InGa3As2Sb2 (space group Cm) by PET-OMat-S (machine-learned potential) → incompressibility 47 GPa
TiRh2Sn (space group Immm) by DFT-r2SCAN → incompressibility 202 GPa
chalcopyrite AgAlS2 by GAM → incompressibility 55 GPa
ScIn2N3 (space group P-3m1) by MACE-MPA-0 (machine-learned potential) → incompressibility 163 GPa